We ran one-shot HSE06 on r2SCAN+rVV10 orbitals and geometries on a freestanding HfO₂ membrane with (111) faces and 6 cation layers, derived from the monoclinic P21/c polymorph (bare, doped with 2 N for O and 1 O vacancy per 49 Å² cell, dopants in the outermost cation layer) (remark: the same calculation in r2SCAN+rVV10 missed its lab check) and found that its E_seg relative to the film center (negative favors segregation) is -0.558 eV per N.
When V_Si + H near the interface of an amorphous SiO₂ film on amorphous InGaZnO₄ (1.8 Å from interface 1 on the amorphous SiO₂ side) is calculated with HSE06 (remark: one site in one model; a metastable level; includes a wider rearrangement of the stack; this method missed its lab check), the trap energy E_T − E_V for the +1/0 transition, with respect to the a-InGaZnO₄ valence band is 2.41 eV and the trap energy E_T − E_V for the 0/-1 transition, with respect to the a-InGaZnO₄ valence band is 1.83 eV.
When the titanium-carbon pair (TiSi–CSi) in beta-Si₃N₄ (charge +1, spin 1/2, about C1 symmetry, nucleus: C with 3 N at 1.36 to 1.39 Å, part of the defect, 2.6 Å from the atom with the most spin) is calculated with HSE06, the ¹³C isotropic hyperfine parameter a_iso is 0.21 MHz, the anisotropic ¹³C HFC A_aniso (A∥ = A_iso + 2A_aniso) is 0.85 MHz and the Voronoi atomic spin population ρ is -0.001 electrons.
We ran r²SCAN on a free-standing 1.09 nm thick (111) film of Nb3Al (Pm-3n) (15 atomic layers, both faces Al-terminated) (remark: not checked against measurements) and found that its energy ΔE above the bulk crystal at T = 0 K with Al metal as the reservoir for atoms in excess of stoichiometry is 0.389 eV atom⁻¹ and its surface energy per nominal area at 0 K (excess atoms referenced to Al metal) is 1.92 J/m^2.